DFT results

[r²SCAN+U] Li4Fe3CrO8 [C222, orthorhombic] (remark: the magnetic order is undecided): maximum atomic magnetic moment μ_max = 3.99 μ_B, net magnetization = 0.16 T, ferromagnetic stabilization energy relative to the lowest competing magnetic order = -96 meV per magnetic atom
[RPBE] Tc3Co [P6_3/mmc, hexagonal], (0001) slab: RPBE molecular adsorption energy of N2 = -0.46 eV